Calculated properties

- reaction Co(Cp)* → Co* + (Cp)* on Co/Si-terminated CoSi2(110): r²SCAN+rVV10//rev-vdW-DF2 (remark: the same calculation in rev-vdW-DF2 missed its lab check) reaction barrier measured from the adsorbed reactant 0.43 eV
- Ni3Sn (space group P63/mmc), (0001) top surface, current along [11-20], single crystal with fully diffuse surfaces: r²SCAN + a Boltzmann size-effect model (remark: not checked against measurements; its bulk resistivity comes from a calculation that missed its lab check) resistivity of a 5 nm wide square wire at 295 K 62.6 micro-ohm cm, resistivity of a 10 nm wide square wire at 295 K 39.9 micro-ohm cm, resistivity of a 20 nm wide square wire at 295 K 28.2 micro-ohm cm
- InGaZnO4 in the amorphous phase, Zn atom (bonded to 5 O; 3.78 Å from the defect) at an O vacancy holding one H (charge +1; as H on metal; the missing O was bonded to 3 In and 1 Ga; nearest metals Ga at 1.9 Å, In at 2.2 Å, In at 2.4 Å, In at 2.6 Å and Ga at 3.6 Å): r²SCAN (remark: not checked against measurements; a learned potential made the glass; without the cell's charged background, about 0.2 eV higher per unit of positive charge; with the core hole its sign may differ) initial-state Zn 1s binding energy relative to the average for zinc in the defect-free film 0.43 eV, defect-induced initial-state shift in the Zn 1s binding energy of the same atom 0.26 eV
- Mg-Ag-Cd compound MgAg2Cd (space group Fm-3m): RPBE (remark: not checked against measurements) spin-summed Fermi surface area 31.5 Å⁻², average Fermi velocity 13.8 ×10⁵ m/s, density of states at the Fermi level 0.285 states/(eV atom)